[PBEsol] ordered NiGe0.5Si0.5 [Pmc21], (010) slab, t_film = 11.2 Å: work function = 4.19 eV